First-principles data

Crystal; Symmetry; Functional; Remark; E_f [eV atom⁻¹]
Y2AlSi2; Immm; vdW-DF3-opt1; -; -0.78
BCNa; P6₃/mmc; HSE; -; -0.06
A15 Nb₃Rh; -; LDA; doubtful: it includes the strain energy of another functional's geometry; -0.26
Lu2Si2O7; Fd-3m; MACE-MPA-0 (machine-learned potential); -; -3.31
Li2MgH4; I4/mmm; SevenNet-0 (machine-learned potential); -; -0.22
H₂ILi; Pmmn; BEEF-vdW; -; -0.68
Br₄Cu₂Zn; P4̄2m; PET-OMat-S (machine-learned potential); -; -0.65
HfPdPtSc; F4̄3m; TM; doubtful: it includes the strain energy of another functional's geometry; -0.87
Ir₂Si₂W; P3̄m1; PET-MAD-S 1.6 (machine-learned potential); doubtful: it relaxed to a cell whose proportions differ from the given one's by over 8%; -0.22
Rb4MgP2; R-3m; LDA; -; -0.40
LiTa₂; P2₁/m; MACE-MPA-0 (machine-learned potential); -; 0.28
Hf2NbS3Te3; P3m1; r2SCAN+rVV10; -; -1.19
Sr2MgTeO6; C2/m; optPBE-vdW; -; -2.54
Ti2NP; R3m; r²SCAN; -; -1.54
PtS₃SeTi; P3m1; r2SCAN+D3(BJ); -; -0.67
Ag₂F₆GaHg; C2/m; HSE; doubtful: it relaxed to a cell whose proportions differ from the given one's by over 8%; -1.71
AuCdCuZn; F4̄3m; HSE; doubtful: it includes the strain energy of another functional's geometry; -0.12
AgAuBa₂O₄; C2/m; MS0; -; -1.64
SnTe₂; I4/mmm; LDA; doubtful: it includes the strain energy of another functional's geometry; -0.07
RbMgAgTe2; I-4m2; PBEsol+SOC; doubtful: it includes the strain energy of another functional's geometry; -0.74
N₂OV₆; P3̄1m; GGA-PBEsol; -; -1.11
AuGaZr; P6₃mc; HSE; doubtful: it includes the strain energy of another functional's geometry; -0.69
ordered ScTe₀.₅S₀.₅; R3m; LDA; -; -1.75
CaLa2Ir; R3m; r2SCAN+SOC; -; -0.46
ordered Sr₀.₅Ca₁.₅Rh₃Mg; R3m; r²SCAN; -; -0.38
MgGa2Te4; P-42m; PBEsol+D3(BJ)-ATM; -; -0.37
ordered PbSe₀.₇₅Te₀.₂₅; Pmmm; optB88-vdW; doubtful: it includes the strain energy of another functional's geometry; -0.56
IrLiSnTi; F4̄3m; AM05; -; -0.69
BaPd₂Si; R3̄m; SevenNet-l3i5 (machine-learned potential); -; -0.68
N₂Zn; P6/mmm; GGA-PBEsol; -; 0.28
InSSb₃Se₂Te₃; Cm; optB88-vdW; doubtful: it includes the strain energy of another functional's geometry; -0.25
ordered LiIn₀.₅Al₀.₅Se₂; I4̄; HSE; -; -1.13